indium aluminum antimonide InAlSb₂ (R3m, no. 160), uniaxial ε_[0001] = -3%, ε_⊥ = 0
functional: r2SCAN meta-GGA
harmonic average of the effective mass of holes over crystal directions: 0.138 m0

LaLuSi₂O₇ (C2, no. 5)
functional: vdW-DF-cx
remark: doubtful
harmonic average of the effective mass of holes over crystal directions: 1.918 m0

Hf3SiO8 (Amm2)
functional: DFT-LDA
remark: doubtful
harmonic average of the effective mass of holes over crystal directions: 2.323 m0

Cd₂SSe (R3m, no. 160), +1% equibiaxial strain in (0001)
functional: PBE+D3
harmonic average of the effective mass of holes over crystal directions: 0.209 m0
total energy per atom referenced to zero strain: 1.455 meV atom⁻¹
mean in-plane stress σ_∥ (positive = tensile): 0.847 GPa

cadmium zinc telluride CdZnTe₂ (P4̄m2, no. 115), -3% equibiaxial strain in (001)
functional: DFT-LDA
harmonic average of the effective mass of holes over crystal directions: 0.110 m0

InGaS2, sheet, +2% biaxial strain in its plane
functional: r2SCAN meta-GGA
remark: doubtful
harmonic average of the effective mass of holes over crystal directions: 2.776 m0

lithium hafnium oxide Li₈HfO₆ (R3̄, no. 148)
functional: GLLB-SC
harmonic average of the effective mass of holes over crystal directions: 1.694 m0

gold copper oxide AuCu₇O₄ (P2/m, no. 10)
functional: r²SCAN+rVV10
harmonic average of the effective mass of holes over crystal directions: 0.384 m0